Simulation summary

compound & symmetry & method & result \\
\hline
Ti₂MnAu₉ & P4/mmm, no. 123 & DFT (r2SCAN) & near-Fermi-level density of states (DOS, window half-width ≈ 0.4 eV) 0.704 states/eV per atom; spin polarization ratio near the Fermi energy 23.38 %; largest single-site spin moment (m_max) 4.494 μ_B \\
Cu2Se3 & Cmcm & r2SCAN+rVV10 & E_f -0.01 eV/atom \\
YAu₂Cu₃O₆ & C2/m, no. 12 & MACE-MPA-0 (machine-learned potential) & shear modulus (VRH average) 15.34 GPa; VRH Young's modulus 43.24 GPa; polycrystalline Poisson's ratio ν (Hill average) 0.409; polycrystalline longitudinal sound velocity 3.793 km/s; transverse sound velocity vt of the polycrystalline aggregate 1.486 km/s; Debye temperature (elastic) 201.9 K \\
Cs₂RuF₆ & Fm3̄m, no. 225 & DFT (r2SCAN) & largest single-site spin moment (m_max) 1.557 μ_B \\